Simulation summary

| Formula | Space group | Theory | Result |
|---|---|---|---|
| Hf2TaB6 | P6/mmm, No. 191 | r2SCAN meta-GGA | E_f -0.95 eV per atom |
| LaP3O9 | Cc | r2SCAN meta-GGA | mean atoms-in-molecules (AIM) charge on La 2.38 e; mean atoms-in-molecules (AIM) charge on P 3.89 e; mean atoms-in-molecules (AIM) charge on O -1.56 e |
| CaCoGe2O6 | C2/c | r²SCAN+U shifted to the HSE06 gap | refractive index n for 589 nm light polarised at 15° to the c axis 1.85; index of refraction along b at a wavelength of 589 nm 1.87; refractive index at 589 nm in a direction 30° from the a axis 1.90 |
| La2Pt3Cu | Fmmm | r2SCAN meta-GGA | ρλ product along the least favorable axis 25.4 ×10⁻¹⁶ Ω m² |
| Fe2P2O7 | P-1, No. 2 | r²SCAN+U | maximum spin moment within an atomic sphere 3.42 μ_B |
| Tc3Ir | P63/mmc, No. 194 | r2SCAN meta-GGA | Vzz(Tc) -3.40 ×10²¹ V/m²; η of the EFG at Tc 0.77; Tc quadrupolar coupling constant CQ (absolute value) 10.6 MHz; highest zero-field quadrupole resonance frequency of the Tc nuclei 1.68 MHz |
| Ag5PdSe5 | C2/m | r2SCAN meta-GGA | L* (CIELAB colour) 71; CIELAB red-green coordinate a* 0.00; colour coordinate b* 5; CIE 1976 a,b chroma 5 |
| Mg7InGa5 | Imm2 | r2SCAN meta-GGA | rigidity modulus 15.6 GPa; Young modulus 42.2 GPa; negative ratio of transverse to axial strain 0.35; crystallographic density Dx 3.96 g/cm3; incompressibility K 48.0 GPa; A^U 0.09 |